Sc2Pt4GaSi3 in P-4m2
functional: r2SCAN meta-GGA
intensity reflection coefficient at 450 nm: 45 %
intensity reflection coefficient at 550 nm: 43 %
intensity reflection coefficient at 633 nm: 48 %
intensity reflection coefficient at 650 nm: 49 %

Sc4MnPt5 in P4/mmm
functional: r2SCAN meta-GGA
intensity reflection coefficient at 450 nm: 26 %
intensity reflection coefficient at 550 nm: 53 %
intensity reflection coefficient at 633 nm: 63 %
intensity reflection coefficient at 650 nm: 64 %

Ca2Pd2AgIn5 in P4/mbm
functional: r2SCAN meta-GGA
intensity reflection coefficient at 450 nm: 63 %
intensity reflection coefficient at 550 nm: 71 %
intensity reflection coefficient at 633 nm: 72 %
intensity reflection coefficient at 650 nm: 72 %

Y2GaSi2 in Immm
functional: r2SCAN meta-GGA
intensity reflection coefficient at 450 nm: 51 %
intensity reflection coefficient at 550 nm: 54 %
intensity reflection coefficient at 633 nm: 54 %
intensity reflection coefficient at 650 nm: 53 %